First-principles data

amorphous In-Zn mixed oxide with a molar In-to-Zn ratio of 5:1, In atom (neighbours O at 2.07, 2.10, 2.12, 2.14 and 2.19 Å; nearest metal In at 3.14 Å; 2.56 Å from the defect) at interstitial H (charge +1; as a hydroxyl; nearest metals Zn at 2.5 Å, In at 2.6 Å, In at 2.6 Å, In at 3.0 Å and Zn at 3.2 Å) by HSE06 ΔSCF on r2SCAN geometries (remark: not checked against measurements; a learned potential made the glass; without the cell's charged background, about 0.2 eV higher per unit of positive charge) → In 3d XPS binding energy shift vs. the mean over In atoms in the defect-free film 0.22 eV
amorphous In-Zn mixed oxide with a molar In-to-Zn ratio of 1:1, In atom (neighbours O at 2.12, 2.15, 2.15, 2.17 and 2.19 Å; nearest metal Zn at 3.26 Å), sample 7, generated by quenching, no defect introduced by HSE06 ΔSCF on r2SCAN geometries (remark: not checked against measurements; a learned potential made the glass) → In 3d XPS binding energy shift vs. the mean over In atoms in the defect-free film -0.15 eV
non-crystalline In–Ga–Zn oxide with [In]:[Ga]:[Zn] = 2:1:2, In atom (with a share of the trapped electrons; neighbours O at 2.11, 2.18 and 2.25 Å; nearest metal In at 2.89 Å; 4.06 Å from the defect) at interstitial H (charge -1; as a hydroxyl; nearest metals Zn at 2.4 Å, In at 2.5 Å, Zn at 2.7 Å, In at 2.9 Å and In at 3.0 Å) by HSE06 ΔSCF on r2SCAN geometries (remark: not checked against measurements; a learned potential made the glass; it may ionize in a larger cell; metals trap two of the electrons, and in HSE06 such forms are almost never as stable as charge +1; without the cell's charged background, about 0.2 eV higher per unit of positive charge) → In 3d XPS binding energy shift vs. the mean over In atoms in the defect-free film -0.54 eV